We ran r²SCAN-L on iron telluride (FeTe) in #194 (lattice parameters set to PdTe values) and found that its magnetic moment per atom is 1.47 Bohr magnetons per atom. When MoV3O6 in #146 is calculated with r²SCAN+D3(BJ) (remark: doubtful), the magnetic moment per atom is 0.30 Bohr magnetons per atom. When CrNi5 in P-62m is calculated with LDA (VWN), the magnetic moment per atom is 0.00 Bohr magnetons per atom. When Ru4V3Zr in #229 is calculated with r2SCAN, the magnetic moment per atom is 0.33 Bohr magnetons per atom.